Simulation summary

MgAl2S4 (space group Imma)
functional: time-dependent r2SCAN
main peak of electron energy loss by TDDFT: 19.4 eV

monoclinic Cu3HfO4 (space group C2/m)
functional: r2SCAN+U
bulk modulus: 93 GPa